DFT results

1. AgAl in I41/amd: r2SCAN DOS within ~0.2 eV of EF 0.339 states/eV per atom, average band velocity magnitude at EF 10.34 10⁵ m/s